Within evGW0@r2SCAN, HfRb2Cl4Br2 in I4/m is found to have a calculated energy gap of 6.94 eV.
Within PBEsol, LaAg4In in F-43m (remark: without LO-TO splitting) is found to have a highest-frequency Γ mode without LO–TO splitting of 227 1/cm.
CsNO3 in Pmmn (+2% biaxial strain in the (100) plane) was studied in SOGGA, where its static dielectric constant ε_0 equals 7.0. Experiment gives unstrained CsNO3 (P31) a static permittivity of 9.4 (in the basal plane, 298 K, at 0.5 MHz).
Within AM05, Ag4RuTi3 in P4/mmm is found to have a calculated energy gap of 0.00 eV.
MoNbS2Se2 in P-6m2 was studied in PBEsol, where its density of states within about 0.2 eV of the Fermi energy equals 0.580 states/eV per atom.
ZrNaRb2OF5 in I4mm was studied in r2SCAN+D3(BJ)-ATM (remark: doubtful), where its hole effective mass (harmonic mean over directions) equals 3.793 mₑ.
Cs2BaCaZnSe4 in Cm (+3% biaxial strain in the (010) plane) was studied in r²SCAN, where its min. optical phonon freq. at Γ (imag. as negative) equals 24.34 1/cm, its average high-frequency dielectric constant equals 3.983 and its long-wavelength index of refraction (isotropic average) equals 1.996.
Zn3S2Te in I-4m2 ((001) biaxial strain, ε = +2.4%) was studied in r²SCAN, where its E_strained − E_unstrained equals 6.256 meV per atom and its average of the two in-plane principal stresses (tension taken as positive) equals 1.873 GPa.
Within r²SCAN, SnMo2C in P-6m2 (lattice fixed to that of Mo2GaC) is found to have a density of states within about 0.2 eV of the Fermi energy of 0.708 states/eV per atom, a ⟨v_F⟩ of 4.590 10⁵ m/s, a Drude ħω_p (rms average over x, y and z) of 6.026 eV, a bare in-plane plasma frequency ω_p,ab of 6.526 eV, a Drude plasma energy ħω_p along the c axis of 4.873 eV and a (ρλ)_avg over directions of 7.259 10⁻¹⁶ Ω m².
L12 Ir3V (at 3 GPa) was studied in r²SCAN (remark: without LO-TO splitting), where its highest-frequency Γ mode without LO–TO splitting equals 187 1/cm.
AgIr2Y2 in Immm was studied in PBEsol, where its atomic volume equals 20.2 Å^3/atom.
ZnCo4Sc in F-43m (under uniaxial strain of +1.5% in the [111] direction) was studied in PET-OMat-S (machine-learned potential), where its E_strained − E_unstrained equals 1.331 meV per atom and its uniaxial normal stress (compression negative) equals 2.207 GPa.
Ga3Cu2 in P-3m1 (under uniaxial strain of +1.5% in the [0001] direction) was studied in LDA (VWN), where its density of states within about 0.2 eV of the Fermi energy equals 0.370 states/eV per atom.
Within SevenNet-l3i5 (machine-learned potential), ThLi2K2S4 in C2/m is found to have a bulk modulus K of 29 GPa.
Within vdW-DF-cx, Nb5Ge in P2/m is found to have a density of states within about 0.4 eV of the Fermi energy of 0.862 states/eV per atom.
Within LDA+SOC, AlW2Mo3 in P4/mmm is found to have a density of states within about 0.2 eV of the Fermi energy of 0.938 states/eV per atom.
MnCd3O4 in Pmmm was studied in r²SCAN, where its formation enthalpy equals -1.39 eV per atom.
GaMn2W in Fm-3m was studied in r2SCAN+rVV10, where its atomic volume equals 14.0 Å^3/atom.
Within LDA (VWN), GeSi5 in P3m1 is found to have a calculated energy gap of 0.45 eV.
Within r2SCAN+SOC, In2VNb5 in I4/mmm is found to have an atomic volume of 18.3 Å^3/atom.
ZnAg2SiTe4 in I-4 was studied in PET-OMat-S (machine-learned potential), where its polycrystalline shear modulus in the Voigt-Reuss-Hill approximation equals 15.90 GPa, its Hill-averaged Young's modulus equals 42.27 GPa, its c11 equals 56.74 GPa, its c12 equals 35.08 GPa, its c13 equals 34.56 GPa and its c33 equals 50.19 GPa.
Within SevenNet-l3i5 (machine-learned potential), TiVW in I4mm is found to have a polycrystalline shear modulus in the Voigt-Reuss-Hill approximation of 38.12 GPa, a Hill-averaged Young's modulus of 105.9 GPa, a c11 of 236.5 GPa, a c12 of 137.3 GPa, a c13 of 125.6 GPa and a c33 of 191.7 GPa.
ThCs2Br3Cl2I in Fmm2 was studied in optB88-vdW (remark: doubtful: it includes the strain energy of another functional's geometry), where its ΔE_mix vs. I4mm Cs2ThBr5I and I4mm Cs2ThCl5I equals -0.343 meV per atom.
Within MS0, Ba2Te2SeS in P1 ((001) biaxial strain, ε = -2.4%) (remark: doubtful) is found to have an E_strained − E_unstrained of 9.584 meV per atom.
Within PET-OMat-S (machine-learned potential), Ni4GaAs3 in P-6m2 is found to have a c44 of 66.62 GPa, a Poisson's ratio (Voigt–Reuss–Hill average) of 0.362, a longitudinal wave velocity of the polycrystalline aggregate of 4.967 km/s, a polycrystalline transverse sound velocity of 2.309 km/s and an elastic-constant Debye temperature T_D of 319.1 K.
Within HSE06, Zn3Hg2MgS6 in P3m1 is found to have a m_e* of 0.17 mₑ.
Within r²SCAN, TiNb2Si2 in P4/mbm is found to have an electron-phonon resistivity at 300 K of 27.9 uOhm cm.
2H-SnS2 ((10-10) biaxial strain, ε = +0.8%) was studied in CHGNet 0.3.0+D3(BJ) (machine-learned potential), where its E_strained − E_unstrained equals 0.459 meV per atom and its average of the two in-plane principal stresses (tension taken as positive) equals 0.415 GPa.
Within SCAN+rVV10, Sr3STe2 in I4/mmm is found to have a m_e* of 0.36 mₑ.
Within r²SCAN, CaAgAsO4 in I-4 is found to have a m_e* of 0.46 mₑ.
In2ZnSc in P4/mmm was studied in AM05, where its formation enthalpy equals -0.36 eV per atom.
Within PBEsol, W3Ru in Fm-3m is found to have an atomic volume of 15.2 Å^3/atom.